{"formula": "(001)-oriented K2Mn3S4 surface", "sg": "P2/c, monoclinic", "case": "outermost layer a half layer of K, subsurface Mn, from the bulk band edges", "xc": "r²SCAN", "electron affinity χ [eV]": 2.90}
{"formula": "(011)-oriented CuGaTeSe surface", "sg": "I212121, orthorhombic", "case": "outermost layer Cu, subsurface Te, from the bulk band edges", "xc": "r²SCAN+rVV10", "electron affinity χ [eV]": 4.29}